DFT results

* NaLi2Y3S6 (C2/m): DFT (LDA) (remark: doubtful: it includes the strain energy of another functional's geometry) formation energy -2.0 eV per atom
* Al2TeSe (No. 186): r²SCAN+D3(BJ) formation energy -0.6 eV per atom
* Zn2Cd2S2SeTe (No. 40): LAK (remark: doubtful: it includes the strain energy of another functional's geometry) formation energy -0.8 eV per atom
* NbRuIr2 (P4/mmm): SCAN formation energy -0.6 eV per atom
* Zr5NbC2As2 (Amm2): DFT (r2SCAN) formation energy -1.1 eV per atom
* TiTa2NiAl8 (No. 69), ordered Fmmm structure with 100% unlike-atom pairs: PET-OMat-S (machine-learned potential) formation energy -0.3 eV per atom
* CaRuO3 (P63/mmc): SevenNet-l3i5 (machine-learned potential) formation energy -1.7 eV per atom
* LaCoPb (No. 129): DFT (PBEsol) formation energy -0.3 eV per atom